[r2SCAN] Ba6Pd3O (Cmc21): electrons per atom (filled shells, Ba 5p) = 5.9, band centre from the Fermi level (filled shells, Ba 5p) = -14.09 eV, electrons per atom (filled shells, Pd 4d) = 9.7, band centre from the Fermi level (filled shells, Pd 4d) = -2.65 eV, electrons per atom (filled shells, O 2p) = 5.3, band centre from the Fermi level (filled shells, O 2p) = -3.71 eV